Computed values

wurtzite GaN [P63mc], In on Ga's site next to a vacancy of Ga, charge 0, spin 3/2, about Cs symmetry, nucleus: Ga with 4 N at 1.92 to 1.95 Å, 5.2 Å from the atom with the most spin, mean of 2 alike by DD-PBE0 on HSE06 geometries (remark: the isotropic part lacks core polarization) → isotropic ⁶⁹Ga hyperfine coupling a -31.1 MHz, axial ⁶⁹Ga hyperfine coupling b (A∥ = a + 2b) 0.24 MHz